Compound & Symmetry & Case & Theory & Remark & Formation energy [eV] \\
\hline
Ba2Ag4BiAs3 & P-4m2 & neutral native Ag interstitial (Ag(i)), relative to the pure elements, supercell of 30 atoms & r²SCAN+SOC & doubtful: it includes the strain energy of another functional's geometry & 1.27 \\
ordered In0.75Al0.25Sb & P3m1 & neutral In-on-Al antisite (In(Al)), relative to the pure elements, supercell of 32 atoms & GGA-PBEsol & - & 0.00 \\
ordered Cd0.5Zn0.5Se & C2 & neutral Zn vacancy (V(Zn)) (site 1 of 3), relative to the pure elements, supercell of 36 atoms & PET-OMat-S (machine-learned potential) & - & 2.95 \\
ordered Cd0.8Hg0.2S0.6Te0.4 & Cm & neutral Hg-on-Te antisite (Hg(Te)) (next to 3 Cd and 1 Hg), relative to the pure elements, supercell of 30 atoms & mBEEF & doubtful: it includes the strain energy of another functional's geometry & 1.92 \\
Ta3Mo3C4 & P4mm & neutral Ta-on-Mo antisite (Ta(Mo)) (site 1 of 3), relative to the pure elements, supercell of 40 atoms & SOGGA & doubtful: it includes the strain energy of another functional's geometry & -0.62 \\
Li5CuO4 & C2/m & neutral Cu vacancy (V(Cu)), relative to the pure elements, supercell of 40 atoms & r²SCAN+rVV10 & - & 5.73 \\
Sc3SiC & Pm-3m & neutral Sc vacancy (V(Sc)), relative to the pure elements, supercell of 40 atoms & GGA-PBEsol & - & 2.83 \\
NaHCN2 & Pbcm & neutral N-on-C antisite (N(C)), relative to the pure elements, supercell of 40 atoms & MACE-MPA-0 (machine-learned potential) & - & 1.63 \\